Calculated properties

gaseous TiCp(NH2)3 (name: triamido(cyclopentadienyl)titanium) was studied in ωB97X-D3(BJ), where its zero-point vibrational energy (ZPVE) equals 4.398 eV. Within ωB97X-D3(BJ), gaseous HfHF3⁺ (doublet, cation of: trifluorohydridohafnium) is found to have a zero-point vibrational energy (ZPVE) of 0.218 eV, a harmonic frequency of the softest vibrational mode of 75 cm^-1 and a highest harmonic frequency of 743 cm^-1. gaseous AsH(CF3)⁻ (singlet, anion of: hydrido(trifluoromethyl)arsenic) was studied in ωB97X-D3(BJ), where its zero-point vibrational energy (ZPVE) equals 0.550 eV, its harmonic frequency of the softest vibrational mode equals 186 cm^-1 and its highest harmonic frequency equals 2168 cm^-1. Within ωB97X-D3(BJ), gaseous GeMe(CF3) (name: methyl(trifluoromethyl)germanium) is found to have a zero-point vibrational energy (ZPVE) of 1.343 eV. Within ωB97X-D3(BJ), gaseous FeCl(CO)4 (name: tetracarbonylchloroiron) is found to have a zero-point vibrational energy (ZPVE) of 0.945 eV. gaseous Mo(CO)2⁻ (doublet, anion of: dicarbonylmolybdenum) was studied in ωB97X-D3(BJ), where its zero-point vibrational energy (ZPVE) equals 0.423 eV, its harmonic frequency of the softest vibrational mode equals 99 cm^-1 and its highest harmonic frequency equals 1868 cm^-1. Within ωB97X-D3(BJ), gaseous MoO2FCl (name: chlorofluorodioxomolybdenum) is found to have a zero-point vibrational energy (ZPVE) of 0.287 eV, a harmonic frequency of the softest vibrational mode of 154 cm^-1 and a highest harmonic frequency of 1116 cm^-1. Within ωB97X-D3(BJ), gaseous HN3 (name: hydrazoic acid) is found to have a zero-point vibrational energy (ZPVE) of 0.594 eV. gaseous ReMe4⁻ (singlet, anion of: tetramethylrhenium) was studied in ωB97X-D3(BJ), where its zero-point vibrational energy (ZPVE) equals 3.769 eV. gaseous GaEtCl⁻ (singlet, anion of: chloro(ethyl)gallium) was studied in ωB97X-D3(BJ), where its zero-point vibrational energy (ZPVE) equals 1.739 eV. gaseous InMeBr⁺ (singlet, cation of: bromo(methyl)indium) was studied in ωB97X-D3(BJ), where its zero-point vibrational energy (ZPVE) equals 1.012 eV, its harmonic frequency of the softest vibrational mode equals 100 cm^-1 and its highest harmonic frequency equals 3201 cm^-1. gaseous SbH2(OEt)⁺ (doublet, cation of: ethoxodihydridoantimony) was studied in ωB97X-D3(BJ), where its zero-point vibrational energy (ZPVE) equals 2.293 eV. Within ωB97X-D3(BJ), gaseous Si(OMe)3 (name: trimethoxosilicon) is found to have a zero-point vibrational energy (ZPVE) of 3.492 eV. gaseous Cu(C2H4)⁻ (singlet, in loosely held pieces, anion of: (ethylene)copper) was studied in ωB97X-D3(BJ), where its zero-point vibrational energy (ZPVE) equals 1.404 eV, its harmonic frequency of the softest vibrational mode equals 23 cm^-1 and its highest harmonic frequency equals 3234 cm^-1. gaseous SeMe(NHMe)⁻ (doublet, in loosely held pieces, anion of: methyl(methylamido)selenium) was studied in ωB97X-D3(BJ) (remark: the ion is at best metastable), where its zero-point vibrational energy (ZPVE) equals 2.367 eV. gaseous HfMe3 (name: trimethylhafnium) was studied in ωB97X-D3(BJ), where its zero-point vibrational energy (ZPVE) equals 2.743 eV. gaseous BMe2(OEt)⁺ (doublet, cation of: ethoxydimethylborane) was studied in ωB97X-D3(BJ), where its zero-point vibrational energy (ZPVE) equals 3.982 eV. gaseous InMeBr2 (name: dibromo(methyl)indium) was studied in ωB97X-D3(BJ), where its zero-point vibrational energy (ZPVE) equals 1.022 eV, its harmonic frequency of the softest vibrational mode equals 40 cm^-1 and its highest harmonic frequency equals 3192 cm^-1. Within ωB97X-D3(BJ), gaseous In(NEtMe)3 (name: tris(ethylmethylamido)indium) is found to have a zero-point vibrational energy (ZPVE) of 9.024 eV. gaseous NiCl2(NMe3)⁺ (quartet, in loosely held pieces, cation of: dichloro(trimethylamine)nickel) was studied in ωB97X-D3(BJ), where its zero-point vibrational energy (ZPVE) equals 3.330 eV. gaseous MnO2Cl (name: chlorodioxomanganese) was studied in ωB97X-D3(BJ) (remark: a ground state's spin is unsure), where its zero-point vibrational energy (ZPVE) equals 0.208 eV. Within ωB97X-D3(BJ), gaseous MoH4 (name: molybdenum tetrahydride) is found to have a zero-point vibrational energy (ZPVE) of 0.676 eV, a harmonic frequency of the softest vibrational mode of 545 cm^-1 and a highest harmonic frequency of 1998 cm^-1. gaseous InH(NH2)2⁻ (doublet, anion of: diamidohydridoindium) was studied in ωB97X-D3(BJ), where its zero-point vibrational energy (ZPVE) equals 1.462 eV, its harmonic frequency of the softest vibrational mode equals 111 cm^-1 and its highest harmonic frequency equals 3581 cm^-1. gaseous CF2CFCF2 (name: pentafluoroallyl radical) was studied in ωB97X-D3(BJ), where its zero-point vibrational energy (ZPVE) equals 0.762 eV, its harmonic frequency of the softest vibrational mode equals 57 cm^-1 and its highest harmonic frequency equals 1632 cm^-1. Within ωB97X-D3(BJ), gaseous Ge(tBu)Cl3⁺ (doublet, cation of: (tert-butyl)trichlorogermane) is found to have a zero-point vibrational energy (ZPVE) of 3.396 eV. gaseous WOI2⁺ (doublet, cation of: diiodooxotungsten) was studied in ωB97X-D3(BJ), where its zero-point vibrational energy (ZPVE) equals 0.126 eV. Within ωB97X-D3(BJ), gaseous Rh(EtCp)(CO)2⁺ (doublet, cation of: dicarbonyl(ethylcyclopentadienyl)rhodium) is found to have a zero-point vibrational energy (ZPVE) of 4.319 eV. gaseous CF3COMe (name: 1,1,1-trifluoroacetone) was studied in ωB97X-D3(BJ), where its zero-point vibrational energy (ZPVE) equals 1.681 eV. Within ωB97X-D3(BJ), gaseous NbOCl (name: chlorooxoniobium) is found to have a zero-point vibrational energy (ZPVE) of 0.099 eV. gaseous tBuNHNH2⁺ (doublet, cation of: tert-butylhydrazine) was studied in ωB97X-D3(BJ), where its zero-point vibrational energy (ZPVE) equals 4.527 eV. gaseous MnOBr2⁻ (quintet, anion of: dibromooxomanganese) was studied in ωB97X-D3(BJ), where its zero-point vibrational energy (ZPVE) equals 0.080 eV. gaseous TiFCl⁺ (doublet, cation of: chlorofluorotitanium) was studied in ωB97X-D3(BJ), where its zero-point vibrational energy (ZPVE) equals 0.092 eV.